DFT results

crystal  space group  functional  theoretical Eg [eV]
BaAl₂Se₂Te₂  Cccm, No. 66  MVS  2.9